DFT results

| Compound | Symmetry | Case | Functional | Result |
|---|---|---|---|---|
| Hf3Zr2Se10 | - | sheet | r²SCAN | unit cell dimension a 3.798 angstrom; unit cell dimension b 16.50 angstrom; geometric thickness (center to center of the outermost atoms) 3.131 angstrom |
| NaZr₂VF₁₁ | C2/m | Mo incorporated on the vanadium sublattice, substituted fraction x = 1/4 | HSE06 | unit cell dimension a 9.209 angstrom; unit cell dimension b 6.823 angstrom; c 7.820 angstrom; average of the 6 shortest interatomic distances from the doping site 2.142 angstrom; change in cell volume per atom 0.737 % |
| Cd₂Zn₅S₅Se₂ | R3m | Sb incorporated on the Se sublattice (next to 1 Cd and 3 Zn), 12.5% Sb-doped | r²SCAN | unit cell dimension a 3.956 angstrom; c 68.87 angstrom; average of the 4 shortest interatomic distances from the doping site 2.612 angstrom; change in cell volume per atom 0.786 % |
| MgSc₂In | Pmmm | - | r²SCAN | unit cell dimension a 3.286 angstrom; unit cell dimension b 4.282 angstrom; c 6.439 angstrom |
| hexagonal TiB₂ | - | Ca incorporated on the Ti sublattice, substituted fraction x = 1/8 | r²SCAN | unit cell dimension a 3.051 angstrom; c 3.310 angstrom; average of the 12 shortest interatomic distances from the doping site 2.471 angstrom; change in cell volume per atom 4.468 % |
| Cu₃InO₆ | C2/m | Au incorporated on the Cu sublattice (4-fold site), substituted fraction x = 1/9 | r²SCAN | unit cell dimension a 6.969 angstrom; unit cell dimension b 9.733 angstrom; c 3.134 angstrom; average of the 4 shortest interatomic distances from the doping site 1.942 angstrom; change in cell volume per atom 2.144 % |
| Hf₃VO₈ | C2/m | P incorporated on the O sublattice (site 3 of 3), substituted fraction x = 1/32 | r²SCAN | unit cell dimension a 9.481 angstrom; unit cell dimension b 6.361 angstrom; c 4.807 angstrom; average of the 3 shortest interatomic distances from the doping site 2.449 angstrom; change in cell volume per atom 1.842 % |
| stannite-type Cu₂HgGeS₄ | - | Be incorporated on the Cu sublattice, substituted fraction x = 1/8 | r²SCAN | unit cell dimension a 5.545 angstrom; c 10.35 angstrom; average of the 4 shortest interatomic distances from the doping site 2.171 angstrom; change in cell volume per atom -0.011 % |